Calculated properties

* Fe₄BaO₇ (space group P6₃/m), at 300 K: r2SCAN+U κ_ph ∥ a 4.4 W/m·K, κ_lat (b axis) 4.4 W/m·K, κ_L,c 3.7 W/m·K